Simulation summary

When tetragonal BeAg2TiS4 (I-42m) (-3% uniaxial strain along [100], other dimensions held) is calculated with DFT (r2SCAN) (remark: without LO-TO splitting), the highest-frequency Γ mode without LO–TO splitting is 500 cm^-1.

We ran SCAN+rVV10 on orthorhombic Cu2VTe2S2 (Cmm2) and found that its atomic volume is 23.5 A^3/atom.